DFT results

When Sc$_2$BiSe [R$\bar{3}$m] (cell parameters taken from In$_2$BiSe) is calculated with rev-vdW-DF2 (remark: without LO-TO splitting), the ω$_{max}$(Γ) is 140 cm^-1.
When CaScCu$_2$Pb$_2$ [P$\bar{3}$m1] (+1% equibiaxial strain in (0001)) is calculated with r²SCAN+SOC, the V/N is 22.1 Å3/atom.
We ran WC on V2Zn5In [C222] and found that its magnetic moment per atom is 0.62 μB/atom.
When KInO$_2$ [P6$_3$/mmc] is calculated with r²SCAN+D3(BJ)-ATM, the total (electronic + ionic) dielectric constant is 9.3.
When SrBi$_2$Sc$_2$O$_7$ [R32] is calculated with TASK, the theoretical direct gap E$_g$,dir is 5.171 eV.
We ran DFT-PBEsol on Ta5Fe [P4/mmm] (+2.4% biaxial strain in the (100) plane, other dimensions held) and found that its lowest q = 0 optical phonon frequency ν$_{opt}$ (minus sign if imaginary) is 58.82 cm^-1.
We ran HSE06+D3(BJ) on ZnSb$_2$S [R3m] and found that its V/N is 26.0 Å3/atom.
We ran rev-vdW-DF2 on Rb$_2$KTlI$_4$ [P2/m] (uniaxial [100] strain of -1.2%) and found that its E$_{strained}$ − E$_{unstrained}$ is 0.197 meV per atom and its uniaxial stress (tension positive) is -0.110 GPa.
We ran DFT-HSE06 on Sc$_3$Se$_2$Te$_2$ [C2/m] and found that its density of electronic states g(E) within roughly 0.2 eV on either side of the Fermi level is 0.332 states/eV per atom, its G$_{VRH}$ is 33.91 GPa, its E$_{Hill}$ is 82.71 GPa, its polycrystalline Poisson's ratio ν (Hill average) is 0.219, its longitudinal wave speed c$_L$ in a polycrystal is 4.322 km/s and its transverse elastic wave velocity in the polycrystal is 2.591 km/s.
We ran DFT-r2SCAN on LaAgCuIn$_3$ [P$\bar{6}$m2] and found that its formation enthalpy is -0.33 eV/atom.
When CoPdGe$_4$ [R$\bar{3}$m] (-3% equibiaxial strain in (0001)) is calculated with DFT-PBEsol, the density of electronic states g(E) within roughly 0.2 eV on either side of the Fermi level is 0.345 states/eV per atom and the mean in-plane stress σ$_∥$ (positive = tensile) is -2.559 GPa.
When Cs$_2$LiBiCl$_6$ [Fm$\bar{3}$m] is calculated with DFT-r2SCAN, the theoretical direct gap E$_g$,dir is 4.386 eV.